At the DFT (r2SCAN) level, the (0 0 1) surface of AlHf2NZr (Cmcm) shows a surface energy per unit area of 2.04 J m⁻². According to DFT (r2SCAN), the (10-12) surface of MoN2Ti (P63/mmc) has a surface energy per unit area of 1.75 J m⁻².